Simulation summary

Task: estimate the HSEsol result for Hf3TeSe2H3I3 (space group Cm) (remark: doubtful: it includes the strain energy of another functional's geometry).
Answer: E_mix (ref. HfTeHI and HfSeHI, both R3m) 1.253 meV/atom